{"compound": "ZrGeO4", "space_group": "P-4m2", "method": "GW (G0W0@LDA)", "calculated E_gap [eV]": 2.51}
{"compound": "ZrCaO2Se", "space_group": "P4/mmm", "method": "GW (G0W0@LDA)", "calculated E_gap [eV]": 3.15}
{"compound": "NbTaLi2O6", "space_group": "R3", "system": "+1.5% [1-100] uniaxial strain", "method": "HSE06@PBE", "calculated E_gap [eV]": 5.40}
{"compound": "SnGeSi2O8", "space_group": "Cmmm", "system": "+0.8% biaxial strain parallel to (001)", "method": "PBE", "calculated E_gap [eV]": 2.07}
{"compound": "Zn6MnV", "space_group": "P4/mmm", "system": "-1.6% biaxial strain parallel to (001)", "method": "AM05", "remark": "doubtful", "calculated E_gap [eV]": 0.00}
{"compound": "Mg2GeO2Se2", "space_group": "Cm", "method": "HSE06@PBE", "calculated E_gap [eV]": 1.62}
{"compound": "Al4PSb3", "space_group": "Pmm2", "system": "+2% biaxial strain in the (001) plane", "method": "GW (G0W0@PBE)", "calculated E_gap [eV]": 1.23}
{"compound": "beta-Ge3N4", "space_group": "P6_3/m", "system": "-1.2% biaxial strain parallel to (0001)", "method": "HSE06@PBE", "calculated E_gap [eV]": 3.81}